DFT results

According to GGA-PBEsol, GeSi3O8 [P-4] (+1.6% biaxial strain in the (001) plane) has a strain energy of 0.528 meV/atom and a direction-averaged in-plane stress σip (positive for tension) of 0.637 GPa. At the GFN1-xTB (tight binding) level, Mo3CrS4Se4 [P3m1] (-0.8% uniaxial strain along [11-20]) (remark: doubtful: it relaxed to a cell whose proportions differ from the given one's by over 8%) shows a strain energy of 0.395 meV/atom and a stress along the uniaxial loading direction (positive for tension) of -0.920 GPa. According to GGA-PBEsol, MgZnO2 [P3m1] (-3% uniaxial strain along [0001]) has a strain energy of 3.262 meV/atom and a stress along the uniaxial loading direction (positive for tension) of -2.516 GPa. At the r²SCAN level, cubic WMoO6 [Fm-3m, No. 225] ((001) in-plane biaxial strain of +2.4%) shows a strain energy of 27.62 meV/atom and a direction-averaged in-plane stress σip (positive for tension) of 13.28 GPa. According to PET-OMat-S (machine-learned potential), monoclinic Ti3SiO8 [P2/m, No. 10] ((001) in-plane biaxial strain of -2.4%) has a strain energy of 12.76 meV/atom and a direction-averaged in-plane stress σip (positive for tension) of -8.471 GPa. At the GGA-PBE level, ZnTiIr2 [Fm-3m] (-2.4% biaxial strain in the (111) plane) shows a strain energy of 24.55 meV/atom and a direction-averaged in-plane stress σip (positive for tension) of -11.73 GPa. According to SevenNet-l3i5 (machine-learned potential), cubic CdZnGa4O8 [F-43m, No. 216] ((110) in-plane biaxial strain of -3.6%) has a strain energy of 24.89 meV/atom and a direction-averaged in-plane stress σip (positive for tension) of -9.754 GPa. At the Tersoff (force field) level, cubic Si7C [P-43m, No. 215] (+1.8% [110]/[001] shear strain) shows a strain energy of 1.343 meV/atom and a shear stress of 1.421 GPa. According to SevenNet-0 (machine-learned potential), HfMo3N4 [P-3m1] (-4.5% biaxial strain in the (0001) plane, other dimensions held) has a strain energy of 107.8 meV/atom and a direction-averaged in-plane stress σip (positive for tension) of -44.30 GPa. At the MACE-MPA-0 (machine-learned potential) level, rhombohedral Ge3Si3N8 [R3, No. 146] (uniaxial strain ∥ [0001]: +0.75%) shows a strain energy of 0.714 meV/atom and a stress along the uniaxial loading direction (positive for tension) of 2.821 GPa. According to PET-OMat-S (machine-learned potential), tetragonal Fe3Co2Ni [P4/mmm, No. 123] (ε_biax = -3.6% in the (001) plane, all other strains zero) has a strain energy of 22.82 meV/atom and a direction-averaged in-plane stress σip (positive for tension) of -9.378 GPa. At the PET-OMat-S (machine-learned potential) level, orthorhombic SnGeO4 [Pmn2_1, No. 31] ((001) in-plane biaxial strain of -2.4%) shows a strain energy of 12.50 meV/atom and a direction-averaged in-plane stress σip (positive for tension) of -7.527 GPa. According to GFN1-xTB (tight binding), rhombohedral Ti2CN [R-3m, No. 166] (+2.25% [0001]/[11-20] shear strain) has a strain energy of 1.755 meV/atom and a shear stress of 2.619 GPa. At the PET-OMat-S+D3(BJ) (machine-learned potential) level, InSbSeTe2 [R3m] (+1.5% uniaxial strain along [1-100]) shows a strain energy of 0.845 meV/atom and a stress along the uniaxial loading direction (positive for tension) of 0.656 GPa. At the GFN1-xTB (tight binding) level, a sheet of Pt3TeSSe4 (-0.8% uniaxial strain along a shortest lattice vector) shows a strain energy of 0.318 meV/atom and an in-plane uniaxial stress (+ tensile, − compressive) of -0.313 N/m. According to MACE-MPA-0 (machine-learned potential), tetragonal Ti2Ga2SnGe [P4mm, No. 99] (ε_biax = -3.6% in the (001) plane, all other strains zero) has a strain energy of 29.14 meV/atom and a direction-averaged in-plane stress σip (positive for tension) of -7.992 GPa. At the GGA-PBEsol level, tetragonal CdHgS2 [P-4m2, No. 115] ((001) in-plane biaxial strain of -1.5%) shows a strain energy of 1.690 meV/atom and a direction-averaged in-plane stress σip (positive for tension) of -0.697 GPa. According to GGA-PBEsol, trigonal CoPd3Cu2Sn6 [P-3m1, No. 164] (-3% strain along the [0001] axis, no transverse cell relaxation) has a strain energy of 10.31 meV/atom and a stress along the uniaxial loading direction (positive for tension) of -6.469 GPa. At the GGA-PBEsol level, orthorhombic Cs3Cl2Br [Immm, No. 71] (-3.6% strain along the [100] axis, no transverse cell relaxation) shows a strain energy of 4.475 meV/atom and a stress along the uniaxial loading direction (positive for tension) of -0.885 GPa. At the PW91 level, KAsO2 [Pbcm] (-1% biaxial strain in the (100) plane) shows a strain energy of 1.037 meV/atom and a direction-averaged in-plane stress σip (positive for tension) of -0.869 GPa. According to GGA-PBE, SnGe7Si2 [R3m] (+2.25% biaxial strain in the (0001) plane, other dimensions held) has a strain energy of 10.38 meV/atom and a direction-averaged in-plane stress σip (positive for tension) of 3.061 GPa. According to GGA-PBE, wurtzite BeO [P6_3mc, No. 186] ((0001) in-plane biaxial strain of +0.5%) has a strain energy of 1.168 meV/atom and a direction-averaged in-plane stress σip (positive for tension) of 5.122 GPa. According to GGA-PBEsol, a sheet of Sb2Se2Te (-1.5% biaxial strain in its plane) has a strain energy of 3.747 meV/atom and a mean in-plane 2D stress (positive = tensile) of -1.393 N/m. According to MACE-MPA-0 (machine-learned potential), monoclinic GeSiN2O [Cc, No. 9] (ε_biax = +1.5% in the (001) plane, all other strains zero) has a strain energy of 4.595 meV/atom and a direction-averaged in-plane stress σip (positive for tension) of 3.692 GPa. At the GGA-PBE level, monoclinic MgCd7Se3Te5 [Cm, No. 8] (uniaxial strain ∥ [010]: +1%) shows a strain energy of 0.370 meV/atom and a stress along the uniaxial loading direction (positive for tension) of 0.363 GPa. At the r²SCAN level, monoclinic Si5GeN8 [Cc, No. 9] (-2.4% strain along the [100] axis, no transverse cell relaxation) (remark: doubtful) shows a strain energy of 8.323 meV/atom. According to Tersoff (force field), 24R-SiC (ε_biax = +3% in the (0001) plane, all other strains zero) has a strain energy of 33.01 meV/atom and a direction-averaged in-plane stress σip (positive for tension) of 15.95 GPa. At the GGA-PBEsol level, PbSn2Se3 [P-3m1] (-4.5% uniaxial strain along [0001]) shows a strain energy of 7.948 meV/atom and a stress along the uniaxial loading direction (positive for tension) of -1.983 GPa. According to GGA-PBEsol, trigonal Cd6S3SeTe2 [P3m1, No. 156] (uniaxial strain ∥ [11-20]: -0.75%) has a strain energy of 0.180 meV/atom and a stress along the uniaxial loading direction (positive for tension) of -0.249 GPa. At the revPBE+D3(BJ) level, tetragonal Cu3In2GaSe6 [P-4m2, No. 115] ((001) in-plane biaxial strain of -1%) shows a strain energy of 1.211 meV/atom and a direction-averaged in-plane stress σip (positive for tension) of -0.696 GPa. According to CHGNet 0.3.0 (machine-learned potential), orthorhombic Mg14AlGa [Amm2, No. 38] (+4.5% [100]/[001] shear strain) has a strain energy of 1.214 meV/atom and a shear stress of 0.387 GPa. At the r²SCAN level, monoclinic Sc4Ir7Co [C2/m, No. 12] (uniaxial strain ∥ [001]: +2.4%) (remark: doubtful: it includes the strain energy of another functional's geometry) shows a strain energy of 4.385 meV/atom.